DFT (r2SCAN) predicts that the Sc$_2$Mn$_3$Ir (110) surface in C2/m has a specific surface energy of 1.9 J/m^2.

r²SCAN+rVV10 gives the MgHg$_2$CdTe$_4$ (110) surface in I$\bar{4}$2m a specific surface energy of 0.3 J/m^2.